Calculated properties

hexagonal tungsten bronze-type AlF3, native F interstitial
functional: r²SCAN with HSE06 band edges
unpaired electrons (charge +1): 0.00
unpaired electrons (charge 0): 1
unpaired electrons (charge -1): 0.00

β-Mg2V2O7, H in an interstitial position
functional: r²SCAN with HSE06 band edges
remark: further charges may be stable
unpaired electrons (charge +1): 0.00
unpaired electrons (charge 0): 1
unpaired electrons (charge -1): 2

ordered GeSe0.75S0.25 (space group P-1, #2), Ti substituting for Ge, on the 2i (0.24, 0.62, 0.62) site
functional: r²SCAN+rVV10 with HSE06 band edges
unpaired electrons (charge +1): 1
unpaired electrons (charge 0): 2
unpaired electrons (charge -1): 3

MgS (space group R3m, #160), native S interstitial
functional: r²SCAN with HSE06 band edges
unpaired electrons (charge +2): 0.00
unpaired electrons (charge +1): 1
unpaired electrons (charge 0): 0.00
unpaired electrons (charge -2): 0.00

monoclinic ZrO2 (space group P21/c, #14), Co substituting for Zr
functional: r²SCAN with HSE06 band edges
unpaired electrons (charge +3): 0.00
unpaired electrons (charge +2): 1
unpaired electrons (charge +1): 2
unpaired electrons (charge 0): 1
unpaired electrons (charge -1): 4
unpaired electrons (charge -2): 3

ordered Mg0.25Zn0.75S (space group P-43m, #215), antisite S on the Zn sublattice
functional: r²SCAN with HSE06 band edges
unpaired electrons (charge +2): 0.00
unpaired electrons (charge +1): 1
unpaired electrons (charge 0): 0.00
unpaired electrons (charge -1): 1
unpaired electrons (charge -2): 0.00

ordered Cd0.5Zn0.5S (space group Pna21, #33), antisite S on the Zn sublattice
functional: r²SCAN with HSE06 band edges
unpaired electrons (charge +2): 0.00
unpaired electrons (charge +1): 1
unpaired electrons (charge 0): 0.00
unpaired electrons (charge -1): 1
unpaired electrons (charge -2): 0.00

ordered GeSe0.5S0.5 (space group Pmc21, #26), N substituting for Se
functional: r²SCAN+rVV10 with HSE06 band edges
remark: further charges may be stable
unpaired electrons (charge 0): 1
unpaired electrons (charge -1): 0.00

cubic diamond (C), As in an interstitial position
functional: r²SCAN with HSE06 band edges
unpaired electrons (charge +2): 1

Ga2AlN3 (space group Imm2), N on Al's site
functional: r²SCAN with HSE06 band edges
unpaired electrons (charge +2): 0.00
unpaired electrons (charge +1): 1
unpaired electrons (charge 0): 0.00
unpaired electrons (charge -1): 1

double perovskite Ba2ZnMoO6, O vacancy defect
functional: r²SCAN with HSE06 band edges
remark: further charges may be stable
unpaired electrons (charge +2): 0.00
unpaired electrons (charge +1): 1

Ge2ON2 (space group Cmc21), O vacancy
functional: r²SCAN with HSE06 band edges
unpaired electrons (charge +2): 0.00
unpaired electrons (charge 0): 0.00
unpaired electrons (charge -1): 1

ternary skutterudite Ge3Ir2S3 (space group R-3, #148), S vacancy defect, at (0.03, 0.19, 0.83), Wyckoff 18f
functional: r²SCAN with HSE06 band edges
remark: further charges may be stable
unpaired electrons (charge 0): 0.00
unpaired electrons (charge -1): 1

NaCaSiO3(OH) (space group P21, #4), antisite Na on the Ca sublattice
functional: r²SCAN with HSE06 band edges
remark: further charges may be stable
unpaired electrons (charge 0): 1
unpaired electrons (charge -1): 0.00

CaH2P2O7 (space group C2/c, #15), Li substituting for Ca
functional: r²SCAN with HSE06 band edges
remark: further charges may be stable
unpaired electrons (charge 0): 1
unpaired electrons (charge -1): 0.00

ZnTi(BO3)2 (space group P21/c, #14), Al substituting for Ti
functional: r²SCAN with HSE06 band edges
remark: further charges may be stable
unpaired electrons (charge 0): 1
unpaired electrons (charge -1): 0.00

La3MgAlS7 (space group P63), Zr on La's site
functional: r²SCAN with HSE06 band edges
unpaired electrons (charge +1): 0.00
unpaired electrons (charge 0): 1
unpaired electrons (charge -1): 2

KTbS2 (space group R-3m, #166), K vacancy defect
functional: r²SCAN+rVV10 with HSE06 band edges
remark: further charges may be stable
unpaired electrons (charge +1): 0.00
unpaired electrons (charge 0): 1
unpaired electrons (charge -1): 0.00

CsSbF6 (space group R-3), Si on Sb's site
functional: r²SCAN with HSE06 band edges
unpaired electrons (charge +1): 0.00
unpaired electrons (charge 0): 1
unpaired electrons (charge -1): 0.00

β-PbO (space group Pbcm, #57), Li substituting for Pb
functional: r²SCAN+rVV10 with HSE06 band edges
remark: further charges may be stable
unpaired electrons (charge 0): 1
unpaired electrons (charge -1): 0.00

rhombohedral BaTiO3, Ti vacancy defect
functional: r²SCAN with HSE06 band edges
unpaired electrons (charge +2): 0.00
unpaired electrons (charge +1): 1
unpaired electrons (charge 0): 0.00
unpaired electrons (charge -4): 0.00

Au3SbS3 (space group R3c, #161), As substituting for S
functional: r²SCAN with HSE06 band edges
unpaired electrons (charge +1): 0.00
unpaired electrons (charge 0): 1
unpaired electrons (charge -1): 0.00

1T-SnSeS, H in an interstitial position
functional: r²SCAN+rVV10 with HSE06 band edges
remark: further charges may be stable
unpaired electrons (charge +1): 0.00
unpaired electrons (charge 0): 1

Ca3InP3 (space group Pnma, #62), antisite Ca on the In sublattice
functional: r²SCAN with HSE06 band edges
remark: further charges may be stable
unpaired electrons (charge 0): 1
unpaired electrons (charge -1): 0.00